rhombohedral hafnium tin selenide (HfSn$_2$Se$_6$) (space group R$\bar{3}$), 2D sheet, 2-layer stack; LDA; valence band maximum below the vacuum level 6.29 eV